Computed values

crystal, space group, theory, remark, highest zone-center phonon frequency [cm⁻¹]
GaZr2Sb, No. 38, PET-OMAD-S (machine-learned potential), without LO-TO splitting, 223
In2TeSe, R3m, PBE+D3(BJ), without LO-TO splitting, 208